LiAgAl2Se4 (I-42m), neutral Ag-on-Al antisite defect (Ag_{Al}), 40-site supercell, all Δμ = 0 relative to the elemental phases by AM05 (remark: doubtful: it includes the strain energy of another functional's geometry) -> formation energy 3.1 eV